r²SCAN+rVV10 gives Sr/W co-substituted Pca2₁ ZrO2 (Sr on 6.25% of cation sites, W on 6.25% of cation sites) (zero stress, single Zr28Sr2W2O64 SQS, single domain, axis 1 ∥ long axis, axis 3 ∥ P (fluorite reference)) (remark: not checked against measurements) a thin-film piezoelectric coefficient d33,f along c, substrate-clamped of -6.38 pm/V.
r²SCAN gives HfO2 in the polar orthorhombic (Pca2₁) phase with anion-site N (3.12%) and compensating vacancies on 1.56% of the O sites (epitaxial (001) film, -2% in-plane biaxial strain, Hf32O61N2 supercell, single domain, 1 = long axis, 3 = direction of P with fluorite as reference) (remark: not checked against measurements) a d33,eff of a clamped film along the film normal of -0.87 pm/V.